Computed values

InB3P3As (Cm) by r2SCAN → shortest distance from B to its first shell of neighbours 1.953 Å, longest distance from B to its first shell of neighbours 2.290 Å
C4H12Al2B12Cl12 (P21/c) by HSE06+D3 → shortest distance from B to its first shell of neighbours 1.747 Å, longest distance from B to its first shell of neighbours 1.812 Å